HSE06 hybrid DFT run on monoclinic HfO₂, Mg-C pair (Mg(Hf)–C(O)), charge -1, spin 1/2, on the O site with 3 Hf at a mean 2.08 Å, about C1 symmetry, nucleus: Hf with 6 O at 2.08 to 2.31 Å and 1 C at 2.21 Å, 2.21 Å from the atom with the most spin (remark: this charge is never the stable one; the isotropic part lacks core polarization) finished: ¹⁷⁷Hf Fermi contact hyperfine interaction = 18.2 MHz, dipolar ¹⁷⁷Hf hyperfine coupling constant T (A∥ = a_iso + 2T) = 1.86 MHz